CoNiSi2 (Pmc21), -1% biaxial strain in the (001) plane / GGA-PBEsol / density of states within about 0.2 eV of the Fermi level: 0.342 states/eV per atom / energy relative to the unstrained cell: 2.247 meV/atom / mean in-plane stress, positive in tension: -2.943 GPa
intermetallic Fe$_5$Co$_4$Pt (P4/mmm, #123), uniaxially strained by +3.6% along [001] / GGA-PBEsol / volume: 11.5 Å³/atom